Simulation summary

a-Si-H-C-N (29 at.% H, 21 at.% C and 12 at.% N, balance Si, density 2.510 g/cm³) by r²SCAN+rVV10 (remark: a learned potential made the glass; this method failed its lab check; its conductivities tend to be low) -> harmonic Allen-Feldman heat conductivity at 300 K 1.02 W/m·K, coefficient of thermal diffusivity at 300 K 0.497 mm²/s
a-Ge$_{0.44}$As$_{0.26}$Te$_{0.1}$Se$_{0.2}$ by r²SCAN+rVV10 (remark: a learned potential made the glass; this method failed its lab check; its conductivities tend to be low) -> harmonic Allen-Feldman heat conductivity at 300 K 0.197 W/m·K, coefficient of thermal diffusivity at 300 K 0.133 mm²/s